First-principles data

AgCu2TaS4 in P-42m
functional: r2SCAN
r2SCAN electronic dielectric constant: 5.31

Al5Si4C4N5 in P3m1
functional: r2SCAN
r2SCAN electronic dielectric constant: 5.27